DFT results

Within r2SCAN+rVV10, the (110) surface of stannite Cu2HgSiTe4 (I-42m) (ending in HgSiTe2 over Te) is found to have a WF of 5.0 eV.
Within r2SCAN meta-GGA, the (0001) facet of Sb3Sn3Y10 (P-62m) (top layer a half layer of Y, then Y3Sn3) is found to have a WF of 2.7 eV.
Within r2SCAN meta-GGA, the (111) surface of La3Ga (Pm-3m) (ending in La3Ga over La3Ga) is found to have a WF of 3.0 eV.
The (0001) facet of Cr3Cu2GeS8 (R-3m) (top layer a half layer of Ge, then Cu) was studied in r2SCAN meta-GGA, where its WF equals 5.4 eV.